Calculated properties

non-crystalline In–Ga–Zn oxide with [In]:[Ga]:[Zn] = 1:3:6, In atom (neighbours O at 2.05, 2.13, 2.13, 2.17 and 2.19 Å; nearest metal Zn at 2.91 Å), defect-free quenched configuration #1 by r²SCAN ΔSCF (remark: not checked against measurements; a learned potential made the glass) => In 3d BE shift vs. mean In BE of the defect-free film -0.09 eV
reaction Ru(cymene)(chd)* → Ru(cyclo[CH2CHCHCHCHCH])(cymene)* + H* on Ru(0001) precovered with 5.0 H per nm², 1.59 nm² cell, chd: 1,3-cyclohexadiene, cymene: p-cymene by harmonic transition-state theory on rev-vdW-DF2 (remark: this method missed its lab check on clean surfaces' barriers; the search may have missed a lower arrangement of the layer; any barrier to entering the layer is left out; may be too fast, as any rise to the separated fragments isn't counted) => log10 of the reactive sticking probability at 300 °C, assuming no blocking by the layer 0.0
HfAl (space group Cmcm, no. 63), 0.2 atomic percent excess aluminum by RPBE + transition-state theory with r²SCAN vibrations (remark: the same calculation in r2SCAN missed its lab check on diffusion in compounds; a lower path may exist) => E_a of Hf net-transport diffusivity (not tracer) at 300 °C, ∥ c 3.62 eV, log10 of the mass-transport (non-tracer) diffusion coefficient of Hf along the c axis in cm²/s at 100 °C -51.4, log10 of the mass-transport (non-tracer) diffusion coefficient of Hf along the c axis in cm²/s at 300 °C -34.6, log10 of the mass-transport (non-tracer) diffusion coefficient of Hf along the c axis in cm²/s at 400 °C -29.9
bare amorphous HfO2, etch step *Hf + *OH + HCl(g) → *Hf-Cl + H2O(g) (HCl turning OH into H2O; once the site has reacted with 1 HCl), 1.19 nm² cell by rev-vdW-DF2//r²SCAN+rVV10 (remark: not checked against measurements; one patch of a glass that a learned potential made) => E_ads before reaction (negative = bound) -0.38 eV, overall reaction energy, separated reactants to separated products 0.17 eV, reaction energy before product desorption, relative to the separated reactants -0.13 eV, energy change on desorption of the gaseous product 0.30 eV
gaseous GeH3(CF3), name: (trifluoromethyl)germane by CCSD(T)//ωB97X-D3(BJ) (remark: not checked against measurements) => vertical IP 12.04 eV, IE_ad 10.63 eV
gas-phase formation of Zr(CH3)Cl3 and Al(CH3)2Cl from ZrCl4 and Al(CH3)3 via ligand exchange by collision-limit rate theory on PW6B95-D3(BJ)//ωB97X-D3(BJ) (remark: not checked against measurements; no saddle was found, and the real rate may be far lower; a second search found a slower path, over a saddle) => upper bound on log10(k_∞/cm³ molecule⁻¹ s⁻¹) at 100 °C -10.4, upper bound on log10(k_∞/cm³ molecule⁻¹ s⁻¹) at 200 °C -10.0, upper bound on log10(k_∞/cm³ molecule⁻¹ s⁻¹) at 300 °C -9.8, upper bound on log10(k_∞/cm³ molecule⁻¹ s⁻¹) at 400 °C -9.6
Mo (110), bare, reaction Ru(EtCp)2 → C14H17Ru* + H* (by C-H scission; Ru(EtCp)2 = bis(ethylcyclopentadienyl)ruthenium) at a full inhibitor layer of acetylacetone (enol) (bound by Hacac → C5H7O2* + ½ H2; 3.3 per nm²), less one molecule per cell,, surface cell area 1.54 nm², p = 10 Pa by transition-state theory on rev-vdW-DF2//r²SCAN+rVV10 (remark: not checked against measurements; an unconfirmed saddle; assumes that the H is carried off; with estimated vibrations) => log10 of the net rate per site in s⁻¹ at 150 °C, ignoring competing reactions -10.2, log10 of the net rate per site in s⁻¹ at 250 °C, ignoring competing reactions -8.6, log10 of the net rate per site in s⁻¹ at 350 °C, ignoring competing reactions -7.4
protonolysis reaction Ga(CH3)3(g) + CH3OH(g) → Ga(CH3O)(CH3)2(g) + CH4(g) by ωB97M-V//ωB97X-D3(BJ) => quantum tunnelling correction factor at 100 °C from the Eckart model for the highest transition state 3.6, quantum tunnelling correction factor at 200 °C from the Eckart model for the highest transition state 2.1, quantum tunnelling correction factor at 300 °C from the Eckart model for the highest transition state 1.7, quantum tunnelling correction factor at 400 °C from the Eckart model for the highest transition state 1.5
wurtzite gallium nitride, P-on-N substitution, charge +1, spin 1/2, about C1 symmetry, nucleus: P with 4 Ga at 2.23 to 2.29 Å, part of the defect and with the most spin by DFT-HSE06 (remark: the isotropic part lacks core polarization) => ³¹P Fermi contact hyperfine constant 28.4 MHz, dipolar ³¹P hyperfine coupling T (A∥ = A_iso + 2T) 149 MHz
an isolated pair of neutral Hg and Bi atoms, lowest electronic state found, head-on collision, by centre-of-mass energy by scalar-relativistic CCSD(T) (remark: not checked against measurements) => classical turning point at 300 eV 1.083 Å
InGaZnO4 quenched into the amorphous state at 3 K ps⁻¹, O atom (bonded to 1 In and 2 Ga; 2.71 Å from the defect) at interstitial H (charge -1; as a hydroxyl; nearest metals Zn at 2.3 Å, Ga at 2.3 Å, In at 2.5 Å, Ga at 2.8 Å and In at 2.8 Å) by LAK on r²SCAN geometries (remark: such values missed their lab check; a learned potential made the glass; it may ionize in a larger cell; metals trap two of the electrons, and in HSE06 such forms are almost never as stable as charge +1) => ¹⁷O NMR quadrupolar coupling parameter C_Q 5.35 MHz
Si(111) with 100% of its topmost atoms present as Si–F (one F each), band of the Si-F stretch of F bonded to Si (one mode per cell), cell area 1.2 nm² by rev-vdW-DF2 (remark: not checked against measurements; an idealized termination) => infrared intensity per cell for polarization perpendicular to the surface 220 km/mol
regular Si-N bond near the interface of nitrided SiO2 on 4H-SiC(11-20), 0.8 Å into the 4H-SiC from interface 1, total charge 0, reaction: among the atoms of Si-N + H2O, a step that breaks Si-O and O-H and forms Si-O, Si-O and N-H by DFT-HSE06 (remark: one path at one site in one model; not checked against measurements) => energy change from the isolated neutral site and gaseous H2O to the initial state 0.28 eV, FS energy referenced to the separated reactants, neutral site and gas-phase H2O 0.81 eV
the gas-phase reaction Y(NHtBu)3 → Y(NHtBu)2 + NHtBu by ωB97M(2)//PBE0-D3(BJ) (remark: not checked against measurements) => bond dissociation enthalpy at 298 K 380.3 kJ/mol
Ge(100)-(2×1), with one H on each dimer atom, SnCl4 adsorbed, 1.28 nm² cell by r²SCAN+rVV10 => shift in the slab cell's dipole moment caused by adsorption (positive end towards vacuum counted as positive) -0.08 e Å, shift in the adsorption energy due to zero-point vibrations 0.01 eV, harmonic entropy change of adsorption, ΔS_ads(250 °C, 1 bar) -154 J/(mol K)
CH3NCH adsorbed on Rh(111) by r²SCAN+rVV10//rev-vdW-DF2 (remark: the same calculation in rev-vdW-DF2 missed its lab check; the slab's lower magnetic state isn't used) => reaction energy to form it from the gases CH4, NH3 and H2 1.73 eV